cubic Ir (space group Fm-3m), substitutional Re on the Ir site at the 1/2⟨110⟩ 60° dislocation, Burgers vector 1/2⟨110⟩, line along ⟨110⟩, glide plane (111), one defect per 8.1 Å of line
functional: r2SCAN on PBEsol geometries
remark: this method missed its lab check in other metals
segregation energy to the dislocation, sign chosen so that positive means attraction: 0.28 eV

gaseous SiH2, name: silylene
functional: binary-encounter-Bethe (BEB) theory on G0W0 levels//ωB97X-D3(BJ)
remark: this method missed its lab check
peak value of the total electron ionisation cross-section Q_ion: 5.01 Å²

β-Si3N4(0001) functionalized with 6.0 NH2 and 6.0 NH per square nanometer, reaction N-ZrCl(NH2)2* + NH3 → N-Zr(NH2)3* + HCl (co-reactant's ligand exchange; following N-H* + ZrCl4 → N-ZrCl3* + HCl and then N-ZrCl3* + NH3 → N-ZrCl2(NH2)* + HCl and then N-ZrCl2(NH2)* + NH3 → N-ZrCl(NH2)2* + HCl; the grafted Zr is bonded to one N and three NH2 of the surface), 1.50 nm² cell
functional: transition-state theory on HSE06-D3(BJ)//r2SCAN+rVV10
remark: r2SCAN+rVV10 missed its lab check on barriers; the products lie above the transition state
log10 of the first-order rate constant in s⁻¹ for barrier crossing from the adsorbed state at 300 °C: 4.4
log10 of the first-order rate constant in s⁻¹ for barrier crossing from the adsorbed state at 400 °C: 5.5

the aqueous cleavage of the Ge-S bond of GeH2(OH)-SGeH3 (a cluster model of GeS2) by water, 3 further explicit waters, in pure water, associative path
functional: ωB97M-V/C-PCM//B3LYP-D4
remark: this method missed its lab check; rough, as its top isn't a saddle
log10 of the Eyring rate constant per bond (s⁻¹) in pure water at 25 °C: -3.1

rock-salt MgO, H_{i}-Al_{Mg} associate, charge +1, spin 1/2, about Cs symmetry, nucleus: Al with 6 O at 1.89 to 1.99 Å, part of the defect, 3.5 Å from the atom with the most spin
functional: DFT-HSE06
remark: this charge is never the stable one; the isotropic part lacks core polarization
²⁷Al isotropic hyperfine coupling constant: 8.93 MHz
²⁷Al dipolar hyperfine coupling b (A_∥ = a_iso + 2b): 1.05 MHz

Mo/Cu(111) (single adatom, B step, triangular microfacet)
functional: RPBE
remark: the adatom is metastable, as it's lower once it enters or rearranges the surface
energy change on moving from the terrace to the foot of the step: -0.723 eV

a shorted capacitor of wurtzite Al0.67Sc0.33N (0001) between Ti-ended TiN(111) electrodes, 8 cation planes thick, ordered alloy with zigzag chains of the rarer cation, rock-salt TiN strained to fit the film, abrupt single-domain model, with 1/3 H added for each outermost cation at its top interface, at the bottom electrode
functional: PBEsol on r2SCAN+rVV10 geometries
remark: the same calculation in r2SCAN+rVV10 missed its lab check; the electrode is strained by up to 5.6%; includes any change in the interface's bonding
electron barrier with polarization pointing away from the electrode minus that with it pointing toward the electrode: -0.98 eV

product complex of the gas-phase protolysis Cu(P(CH3)3)Cp + HCl → Cu(P(CH3)3)Cl + CpH, singlet
functional: ωB97X-D3(BJ)
Cu–C separation for the bond that undergoes scission in the reaction: 2.09 Å
Mayer bond order (MBO) of the Cu–C bond cleaved during the reaction: 0.91
H–Cl separation for the bond that undergoes scission in the reaction: 2.95 Å
Mayer bond order (MBO) of the H–Cl bond cleaved during the reaction: 0.02
Cu–Cl distance (bond formed in the reaction): 2.22 Å
MBO(Cu–Cl) for the bond formed during the reaction: 0.74

one N2 molecule on free-standing graphene with a divacancy, in its physisorption well
functional: r2SCAN+rVV10
remark: the molecule can also react with the sheet
displacement of the most displaced sheet atom: 0.01 Å
net spin magnetisation: 0.00 Bohr magnetons

Cl at the Σ5 (210)[001] symmetric tilt grain boundary in fcc Au, substituting for Au 1.3 Å from the boundary plane, one solute atom per 0.76 nm²
functional: DFT-r2SCAN
remark: this method missed its lab check
segregation energy ΔE_seg from a bulk Au substitutional site (negative if bound): -0.75 eV

a-InGaZnO (In:Ga:Zn = 2:3:1), Ga atom (bonded to 5 O at 1.85 to 2.33 Å), defect-free, quenched sample 4
functional: DFT-r2SCAN
remark: such values missed their lab check; a learned potential made the glass; the sign means little, as η is near 1
C_Q (e²qQ/h) of ⁷¹Ga: -15.9 MHz
quadrupole asymmetry parameter η: 0.92

hydroxylated bixbyite In2O3(111), with 3.4 bridging OH per nm², Hf atom (in C12H33HfN4; bonded to 4 N, and to O of the surface) of reacted Hf(NEtMe)4 (turned into C12H33HfN4 (with H from the slab, on O)), coverage 0.56 per nm²
functional: r2SCAN on r2SCAN+rVV10 geometries
remark: other products may be lower
Q_Bader of Hf (ground state): 2.41 e
atoms-in-molecules (AIM) charge on Hf with the core vacancy present and its charge counted: 2.41 e
ΔN_Bader of the adsorbate (core-hole state minus ground state, overestimates charge transfer): 0.22

aqueous oxidation of the Si-Si bond of SiH(OH)-SiH2 in the ring SiH(OH)(SiH2)3 (a cluster model of amorphous silicon) by HO2⁻, 3 further explicit waters, etchant at 1 mol/L, multistep oxidation
functional: PBE0-D3(BJ)/SMD//B3LYP-D4
remark: this method missed its lab check
activation free energy at 25 °C (largest rise from the reactants or any earlier minimum, on or off the pathway): 30.7 kJ mol⁻¹

pristine amorphous Al2O3 surface, ligand transfer O* + CF4 → O-CF3* + F*, which hands F to a top Al atom (originally bonded to 3 O), 1.11 nm² cell
functional: r2SCAN+rVV10
remark: one patch of a glass that a learned potential made
ZPVE correction to the activation barrier from the adsorbed state: -0.03 eV
ZPE correction to E_TS (referenced to separated reactants): -0.01 eV
ZPE correction to the adsorption energy before reaction: 0.02 eV
ZPVE correction to ΔE_rxn (product relative to separated reactants): 0.03 eV

a-InGaZnO (In:Ga:Zn = 1:1:2), O atom (bonded to 2 Ga and 1 Zn; 3.11 Å from the defect) at an O vacancy with one H 3.7 Å away (charge -1; as H on metal; the missing O was bonded to 2 Ga and 1 Zn; the metals nearest to the vacant site are Zn at 1.4 Å, In at 1.9 Å, Zn at 2.3 Å, Ga at 3.0 Å and Zn at 3.3 Å)
functional: LAK on r2SCAN geometries
remark: such values missed their lab check; a learned potential made the glass; metals trap two of the electrons, and in HSE06 such forms are almost never as stable as charge +1
¹⁷O quadrupolar coupling constant C_Q: 5.28 MHz

Mg_2 cluster on the clean GaN(10-10) surface, lowest form found, unreacted with the surface
functional: DFT-PBEsol
remark: the same calculation in r2SCAN+rVV10 missed its lab check
per-atom energy with the bulk metal as zero: 0.06 eV
binding energy per atom relative to free atoms (positive = bound): 1.65 eV

thermal ALD of CoSi2 with an Co[iPrNC(CH3)NiPr]2 half-cycle followed by a SiH3CH3 half-cycle on Co/Si-terminated CoSi2(110), doses: 10 Pa for 2 s then 100 Pa for 10 s, with 5 s purges, iPr-amd: N,N'-diisopropylacetamidinate
functional: a mean-field microkinetic model on r2SCAN+rVV10//rev-vdW-DF2 (worse than guessing on published processes)
remark: this model missed its lab check; the precursor already loosens a ligand as it lands; the model has no sink for the precursor's carbon, so any that stays limits growth; the precursor may be bound too weakly, as this method favours another spin; no growth of CoSi2, with solid C favoured; that may be false, as this functional puts deposition too far uphill
net Co GPC at 100 °C: 0.00 atoms/nm²
net Si GPC at 100 °C: 0.00 atoms/nm²
net Co GPC at 200 °C: 0.00 atoms/nm²
net Si GPC at 200 °C: 0.00 atoms/nm²
net Co GPC at 300 °C: 0.00 atoms/nm²
net Si GPC at 300 °C: 0.00 atoms/nm²

HCOOH* → CHOH* + O* on Mo(110) already carrying 3.6 × 10¹⁴ PF3/cm², 1.12 nm² cell
functional: RPBE//rev-vdW-DF2
transition-state energy relative to the adsorbed reactant: 0.29 eV
reverse barrier height, E_b,rev, from products at infinite separation on the surface: 1.72 eV
change in apparent activation energy relative to the clean surface, both measured from the gas phase: -0.10 eV

amorphous Ga2O3 (a-Ga2O3), O atom (bonded to 3 Ga; 2.50 Å from the defect) at interstitial H (charge -1; as a hydroxyl; nearest metals Ga at 2.3 Å, Ga at 2.5 Å, Ga at 2.7 Å, Ga at 2.8 Å and Ga at 3.0 Å)
functional: HSE06 on r2SCAN geometries
remark: such values missed their lab check; a learned potential made the glass; metals trap two of the electrons; includes a lasting rearrangement of the glass; the sign means little, as η is near 1
¹⁷O quadrupolar coupling constant C_Q: -5.46 MHz

reaction MoH2Cp2* → MoH2(cyclo[CCHCHCHCH])(Cp)* + H* on Si-terminated tetragonal MoSi2(112) precovered with 19.4 Mo per nm², 1.65 nm² cell
functional: harmonic transition-state theory on RPBE//rev-vdW-DF2
remark: an adsorbate's ring lies on the surface, and has nearly left its metal; an adsorbed state may be short-lived; may be too fast, as any rise to the separated fragments isn't counted
log₁₀ of the forward rate constant k_f (s⁻¹) at 200 °C: 6.5
log₁₀ of the forward rate constant k_f (s⁻¹) at 300 °C: 7.6
log₁₀ of the forward rate constant k_f (s⁻¹) at 400 °C: 8.3

the first intermediate in the aqueous cleavage of the Si-H bond of SiH(GeH3)2-H (a cluster model of SiGe) by OH⁻ with N(CH3)4⁺, 3 further explicit waters, etchant at 1 mol/L, its parts already together, associative path; at this point: adduct
functional: B3LYP-D4/C-PCM
length of the Si–H bond to the leaving group: 1.480 Å
new-bond length d(Si–O): 1.794 Å
angle of the new bond relative to the bond to the leaving group: 92 degrees

V_O near the Al2O3/In0.5Ga0.5As(110) interface, 4.2 Å into the amorphous Al2O3 from interface 2, the lower (110) face of In0.5Ga0.5As against Al2O3, at a site bonded to 3 Al
functional: TASK
remark: one site in one model; includes a wider rearrangement of the stack; a lower structure may be missing; the same calculation in HSE06 missed its lab check
effective correlation energy U for defect charge q = +1: -1.00 eV

amorphous In-Zn oxide (In:Zn = 5:1), O atom (bonded to 3 In at 2.08 to 2.11 Å), defect-free, quenched sample 4
functional: HSE06 on r2SCAN geometries
remark: such values missed their lab check; a learned potential made the glass
¹⁷O quadrupolar coupling constant C_Q: 4.10 MHz

hexagonal Ti5Si3 (space group P63/mcm), interstitial In diffusion
functional: DFT-r2SCAN
remark: a structure wasn't relaxed in its final electronic state
In magnetic moment in the lowest-energy configuration: 0 Bohr magnetons
defect-induced volume change upon relaxation, lowest-energy state: 22.3 Å³
nearest indium-titanium separation in the lowest-energy state: 2.70 Å
nearest indium-silicon separation in the lowest-energy state: 2.99 Å